Computed values

compound	symmetry	method	result
monoclinic KUTiO5	C2/c, #15	r2SCAN+U	electron density of states mass 4.1 m_e; effective density of conduction states at 300 K 2.1e+20 per cm³; distance to the next conduction band of its spin 0.03 eV; hole density of states mass 38 m_e; effective density of valence states at 300 K 6e+21 per cm³; distance to the next valence band of its spin 1.19 eV
monoclinic CaNi(SO4)2	C2/m, #12	r2SCAN+U	electron density of states mass 28 m_e; effective density of conduction states at 300 K 3.8e+21 per cm³; distance to the next conduction band of its spin 0.10 eV; hole mass 4.3 m_e; hole density of states mass 4.7 m_e; effective density of valence states at 300 K 2.6e+20 per cm³